Computed values

Calculations on the (110) AuUCsTe3 surface [Cmcm] (slab thickness = 12.5 Å) with DFT (PBEsol) yield an electron affinity χ of 4.1 eV. Calculations on NiRhBa2 [R3m] with DFT (PBEsol) yield a total magnetic moment per atom of 0.1 μB/atom. Calculations on CrRe4Si3 [I4/mcm] with DFT (r2SCAN) yield a calculated bandgap of 0.0 eV. Calculations on neutral antisite iron on the cobalt sublattice in GaCo2Fe [P4/mmm] (simulation box of 32 atoms) with DFT (PBEsol) yield a density of states within about 0.4 eV of the Fermi energy of 0.654 states/eV per atom, a near-EF spin polarization of -13.51 %, a total spin moment ms of the cell of 38.61 Bohr magnetons and a maximum local spin moment of 2.756 Bohr magnetons. Calculations on a niobium dopant on a tungsten site in WV3 [P4/mmm] (1/8 substitution) with DFT (LDA) (remark: doubtful: it includes the strain energy of another functional's geometry) yield a substitution energy E_sub of 0.4 eV. With hybrid DFT (HSE06), we obtain for a neutral missing ruthenium atom (next to 8 Ru, 2 Ta and 2 Ti) in Ru6TaTi [P4/mmm] (simulation box of 32 atoms) a density of states within about 0.4 eV of the Fermi energy of 0.804 states/eV per atom. With DFT (r2SCAN), we obtain for Na substituting for K in CsKMgPb [Ama2] (1 in 8) a substitution energy E_sub of 0.3 eV. Calculations on Zn4Hg3Te7 [Cm] with SevenNet-l3i5 (machine-learned potential) yield a modulus of rigidity (Hill average) of 15.57 GPa, a VRH Young's modulus of 41.23 GPa and a VRH Poisson's ratio of 0.324.